Calculated properties

A C atom (bonded to 3 H and C; one of 12 alike) of intact adsorbed Hf(OtBu)4 on amorphous Al2O3 surface with OH at an areal density of 7.2 nm⁻² (adsorbate coverage of 0.45 per nm²) was studied in r2SCAN+rVV10 (remark: one small patch, and a learned potential made the glass; the surface is metastable, as it has a lower form; partly dissociated, with a bond stretched by over 18%; a bond of the surface opens), where its length of the C–H bond equals 1.09 Å, its r(C-C) equals 1.53 Å and its height along the surface normal, measured from the adsorbate-free slab's topmost heavy atom equals 1.2 Å.